Computed values

| Formula | Symmetry | Method | Result |
|---|---|---|---|
| Fr2LiTaTe4 | Fddd | r2SCAN+rVV10 | Vzz at the Fr nucleus 12.0 ×10²¹ V/m²; (Vxx − Vyy)/Vzz at the Fr site 0.98; Vzz at the Li nucleus -0.055 ×10²¹ V/m²; (Vxx − Vyy)/Vzz at the Li site 0.20; magnitude of CQ(Li) 0.053 MHz; highest zero-field quadrupole resonance frequency of the Li nuclei 0.027 MHz |
| CuN3 | I41/amd | r2SCAN+rVV10 | Vzz at the Cu nucleus -7.44 ×10²¹ V/m²; (Vxx − Vyy)/Vzz at the Cu site 0.69; magnitude of CQ(Cu) 39.6 MHz; highest zero-field quadrupole resonance frequency of the Cu nuclei 21.3 MHz |